Calculated properties

Calculations on L12 LaPd₃ with PBEsol yield a Fermi-surface average of v_F of 7.244 10⁵ m/s.
With PW91, we obtain for NbMo₂ [No. 164] (remark: doubtful) a Fermi-surface average of v_F of 7.353 10⁵ m/s.
Calculations on RhCo2 [Immm] with PBEsol yield a Fermi-surface average of v_F of 3.014 10⁵ m/s and a maximum atom-resolved spin moment of 1.861 μ_B.
Calculations on TaNbAsP [No. 44] with rev-vdW-DF2 (remark: doubtful) yield a Fermi-surface average of v_F of 3.143 10⁵ m/s.
With LDA, we obtain for Heusler FeCo₂In a Fermi-surface average of v_F of 4.948 10⁵ m/s and a maximum atom-resolved spin moment of 2.911 μ_B.
With BLYP, we obtain for LuIn₃ [No. 221] (remark: doubtful) a Fermi-surface average of v_F of 7.411 10⁵ m/s.
With LDA, we obtain for ZrN [P63/mmc] (remark: doubtful) a Fermi-surface average of v_F of 4.795 10⁵ m/s.
With r²SCAN, we obtain for NiCu₃ [No. 166] a Fermi-surface average of v_F of 5.749 10⁵ m/s.
Calculations on L12 Ag₃In with r²SCAN+SOC yield a Fermi-surface average of v_F of 12.44 10⁵ m/s.
With PBE+D3, we obtain for InGaNAs [P3m1] (remark: doubtful) a Fermi-surface average of v_F of 3.332 10⁵ m/s.
With LDA, we obtain for trigonal BaSi2 [P-3m1] (remark: doubtful) a Fermi-surface average of v_F of 5.478 10⁵ m/s.
With r²SCAN, we obtain for ZrSi [P63/mmc] a Fermi-surface average of v_F of 4.868 10⁵ m/s.
With PBE, we obtain for LiCaMg₂ [No. 123] a Fermi-surface average of v_F of 5.431 10⁵ m/s, an isotropic shear modulus μ (Hill approximation) of 17.04 GPa, a VRH Young's modulus of 41.68 GPa, an elastic modulus C11 of 39.28 GPa, an elastic modulus C12 of 14.05 GPa and an elastic modulus C13 of 20.02 GPa.
Calculations on ordered Ta₀.₅Nb₀.₅Ru [No. 123] with PBEsol (remark: doubtful) yield a Fermi-surface average of v_F of 3.848 10⁵ m/s.
With PBE, we obtain for Ag₃Pd [No. 221] a Fermi-surface average of v_F of 8.937 10⁵ m/s.
Calculations on TiSSe [No. 160] with r²SCAN+rVV10 yield a Fermi-surface average of v_F of 1.927 10⁵ m/s.